Crystal, Symmetry, Case, Method, Remark, ω_max(Γ) [cm-1]
B2 TiCu, -, -, optB86b-vdW, without LO-TO splitting, 205
Sc₂MnAuC, P4/mmm, at 4 GPa, DFT (PBEsol), not the ground state; without LO-TO splitting, 807
BaAg₂Si₂, I4/mmm, -2% biaxial strain in the (110) plane, PET-OMat-S (machine-learned potential), without LO-TO splitting, 376
B₃NP₂, Imm2, -, DFT (PBEsol), without LO-TO splitting, 973
CoPt₇, Fm3̄m, -, DFT (PBEsol), without LO-TO splitting, 211
Tl3In2Cl2Br3, Cm, -2.4% biaxial strain in the (001) plane, HSE06 hybrid DFT, without LO-TO splitting, 123
In2Ga4NP4As, P1, -, HSE06 hybrid DFT, without LO-TO splitting, 550
Nb8AsP7, Cmm2, "+1.6% biaxial strain in the (010) plane, other dimensions held", MACE-MPA-0 (machine-learned potential), without LO-TO splitting, 266
Zr₂W₃Al, R3̄m, -, DFT (PBEsol), without LO-TO splitting, 420
M'-GdTaO₄, -, -2% biaxial strain in the (001) plane, HSE06 hybrid DFT, without LO-TO splitting, 837
AgBSe₂, I4̄2d, -, r2SCAN meta-GGA, without LO-TO splitting, 578
Li₂PbGeSe₄, I4̄2m, -, DFT (PBEsol), without LO-TO splitting, 362
δ-Al₃Ni₂, -, -2% uniaxial strain along [11-20], HISS, without LO-TO splitting, 390
Cu₂MoBr₆, R3̄, -2.4% biaxial strain in the (0001) plane, r²SCAN+D3(BJ), without LO-TO splitting, 235
Pb2Be4S3Se3, P3m1, -, HSE06 hybrid DFT, without LO-TO splitting, 511
Rb₄SeTe, P4/mmm, -, DFT (PBEsol), without LO-TO splitting, 96
β-SrBr2, Fm-3m, -, PET-OMAD-S+D3(BJ) (machine-learned potential), without LO-TO splitting, 118
SrS3, P-421m, -, DFT (PBEsol), without LO-TO splitting, 451
LaW2Si2C, P4/mmm, -, PET-OMAD-S (machine-learned potential), without LO-TO splitting, 660
AlGa₃N₂As₂, P3m1, -, MACE-MPA-0 (machine-learned potential), without LO-TO splitting, 534
Ag₂ZnPbTe₄, I4̄2m, at 3 GPa, r2SCAN meta-GGA, without LO-TO splitting, 200
Hf₂GaO, R3m, on the lattice of Ti2GaO, MACE-MPA-0 (machine-learned potential), without LO-TO splitting, 517
SiGe₃O₈, P4̄, -1.2% biaxial strain in the (001) plane, HSE06 hybrid DFT, without LO-TO splitting, 1068
GaAl₃N₄, C2/m, -1% biaxial strain in the (001) plane, DFT (PBEsol), without LO-TO splitting, 731
CoNi₂, I4/mmm, "+1% biaxial strain in the (001) plane, other dimensions held", r2SCAN meta-GGA, without LO-TO splitting, 279
Pb₃SnO₆, R3̄, -, DFT (PBEsol), without LO-TO splitting, 636
Zr₂TaRu₆Sn₃, Cmmm, -, PET-OMAD-S (machine-learned potential), without LO-TO splitting, 239
Mg₃Cd₄S₅Se₂, R3m, -, r2SCAN meta-GGA, without LO-TO splitting, 382
LiBrF₄, I4̄, -, DFT (PBEsol), without LO-TO splitting, 527
MgZnSSe, P4/mmm, -, PET-MAD-S 1.6 (machine-learned potential), without LO-TO splitting, 263
KAu2PSe4, I222, at 1.5 GPa, PET-OMat-S (machine-learned potential), without LO-TO splitting, 398
HgCd₅S₄Te₂, R3, -, Stillinger-Weber (force field), without LO-TO splitting, 352